Simulation summary

[GLLB-SC] Li2 Se4 Sn1 Zn1 [I-4, no. 82], -1% (001) biaxial strain: effective mass of electrons = 0.32 mₑ
[vdW-DF] Rb2AgAsO4 [P21/m]: effective mass of electrons = 0.41 mₑ